Computed values

BLYP predicts that La2Au in Pnnm (on the lattice of La2Ir) has a density of states within about 0.4 eV of the Fermi level of 1.703 states/eV per atom.

AM05 gives SrAg2 in C2/m, #12 a density of states within about 0.4 eV of the Fermi level of 0.385 states/eV per atom.

GGA-PBEsol predicts that GeSn3 in Cmme has a density of states within about 0.4 eV of the Fermi level of 0.173 states/eV per atom and a highest zone-centre vibration of the computed cell of 223.4 cm⁻¹.

HSE predicts that LaIn2 in Imma, #74 (remark: doubtful: the average over energy may be far from the value at the Fermi level itself, and can even change the other way) has a density of states within about 0.4 eV of the Fermi level of 0.551 states/eV per atom.

r2SCAN+rVV10 predicts that PbSi7C2Ge6 in Imm2, #44 (+1.6% uniaxial strain parallel to [001]) has a density of states within about 0.4 eV of the Fermi level of 0.195 states/eV per atom.

r²SCAN gives HfNb2Mo3N6 in P312, #149 a density of states within about 0.4 eV of the Fermi level of 0.365 states/eV per atom.

SCAN+rVV10 gives HfNbSi4C6 in Cm a density of states within about 0.4 eV of the Fermi level of 0.296 states/eV per atom.

HSE predicts that rock-salt HfN has a density of states within about 0.4 eV of the Fermi level of 0.259 states/eV per atom and a highest zone-centre vibration of the computed cell of 518.4 cm⁻¹.

r²SCAN predicts that LuPd2Au in C2/m has a density of states within about 0.4 eV of the Fermi level of 0.206 states/eV per atom and a highest zone-centre vibration of the computed cell of 167.9 cm⁻¹.

Experimentally, MnSn2 (I4/mcm) has an ordered moment of 2.36 μB (CuAl2 (C16) type, for Mn, 77 K, neutron diffraction). mBEEF predicts that MnSn2 in I4/mcm, #140 has a density of states within about 0.4 eV of the Fermi level of 0.675 states/eV per atom, a spin polarisation near the Fermi level of -32.01 % and a largest spin moment on one atom of 3.476 μB.

GGA-PBEsol predicts that Pt2PdSn in Pmmm, #47 (constrained to the Pt2PdAl lattice) has a density of states within about 0.4 eV of the Fermi level of 0.288 states/eV per atom.

r2SCAN+D3(BJ) gives Sc4Zn3AgSn4 in Imm2, #44 a density of states within about 0.4 eV of the Fermi level of 0.393 states/eV per atom.